DFT results

Task: estimate the r2SCAN meta-GGA result for a Ga atom (with a share of the trapped electrons; neighbours O at 1.89, 1.98 and 2.02 Å; nearest metal Ga at 2.52 Å; 1.69 Å from the defect) at an O vacancy (charge 0; the missing O was bonded to 3 Ga; nearest metals Ga at 1.4 Å, Ga at 1.7 Å, Ga at 2.3 Å, Ga at 3.3 Å and Ga at 3.4 Å) in Ga2O3 (amorphous) (remark: such values missed their lab check; a learned potential made the glass; includes a lasting rearrangement of the glass; the sign means little, as η is near 1).
Answer: ⁷¹Ga C_Q 17.6 MHz and electric-field-gradient (EFG) asymmetry η 0.96

Task: estimate the LAK on r2SCAN geometries result for a Ga atom (bonded to 4 O; 2.89 Å from the defect) at interstitial H (charge -1; as a hydroxyl; nearest metals Ga at 2.4 Å, In at 2.6 Å, Ga at 2.7 Å, Ga at 2.9 Å and Ga at 2.9 Å) in non-crystalline In-Ga oxide of metal composition In:Ga = 1:5 (remark: such values missed their lab check; a learned potential made the glass; metals trap two of the electrons, and in HSE06 such forms are almost never as stable as charge +1).
Answer: ⁷¹Ga C_Q 29.9 MHz

Task: estimate the HSE06 on r2SCAN geometries result for a Ga atom (bonded to 4 O; to 5 O without the defect; 1.93 Å from the defect) at an O vacancy (charge +2; the missing O was bonded to 3 Ga; nearest metals Ga at 1.8 Å, Ga at 1.9 Å, Ga at 2.6 Å, Ga at 3.2 Å and Ga at 3.3 Å) in non-crystalline Ga-Zn oxide of metal composition Ga:Zn = 5:1 (remark: such values missed their lab check; a learned potential made the glass; includes a lasting rearrangement of the glass).
Answer: ⁷¹Ga C_Q 18.1 MHz

Q: What does LAK on r2SCAN geometries give for a Ga atom (bonded to 4 O at 1.83 to 1.86 Å) (the highest in coupling of 3 such) in amorphous InGaZnO_x (In/Ga/Zn molar ratio 2/3/1) (defect-free, quenched sample 7) (remark: such values missed their lab check; a learned potential made the glass; the sign means little, as η is near 1)?
A: The ⁷¹Ga C_Q is 15.2 MHz.

Task: estimate the LAK on r2SCAN geometries result for a Ga atom (bonded to 4 O; 3.23 Å from the defect) at interstitial H (charge -1; as H on metal; nearest metals In at 1.8 Å, In at 3.0 Å, Ga at 3.1 Å, Ga at 3.2 Å and Ga at 3.2 Å) in amorphous InGaZnO_x (In/Ga/Zn molar ratio 1/4/1) (remark: such values missed their lab check; a learned potential made the glass; usually not the lowest form at this charge; includes a lasting rearrangement of the glass).
Answer: ⁷¹Ga C_Q 23.4 MHz

Q: What does LAK on r2SCAN geometries give for a Ga atom (bonded to 4 O; 3.01 Å from the defect) at interstitial H (charge -1; as H on metal; nearest metals Zn at 1.7 Å, Ga at 1.7 Å, Ga at 2.8 Å, Ga at 3.0 Å and Ga at 3.4 Å) in amorphous Ga-Zn oxide (Ga:Zn = 2:1) (remark: such values missed their lab check; a learned potential made the glass; usually not the lowest form at this charge; the sign means little, as η is near 1)?
A: The ⁷¹Ga C_Q is 8.4 MHz.

Task: estimate the r2SCAN meta-GGA result for a Ga atom (bonded to 5 O; 2.69 Å from the defect) at an O vacancy (charge +2; the missing O was bonded to 2 Ga; nearest metals Ga at 2.2 Å, Ga at 2.7 Å, Ga at 2.9 Å, In at 3.4 Å and In at 3.5 Å) in non-crystalline In-Ga oxide of metal composition In:Ga = 1:2 (remark: such values missed their lab check; a learned potential made the glass).
Answer: ⁷¹Ga C_Q 19.5 MHz and electric-field-gradient (EFG) asymmetry η 0.32

Q: What does r2SCAN with semicore states give for a Ga atom (bonded to 5 O at 1.89 to 2.04 Å) in non-crystalline In-Ga oxide of metal composition In:Ga = 1:1 (defect-free, quenched sample 7) (remark: such values missed their lab check; a learned potential made the glass)?
A: The ⁷¹Ga C_Q is 12.5 MHz.